Calculated properties

Crystal  Symmetry  Functional  Remark  net spin moment [Bohr magnetons per atom]
Ba₃Gd₂Th₅As₁₀  R3̄m  r2SCAN+rVV10  the magnetic order is undecided  0.0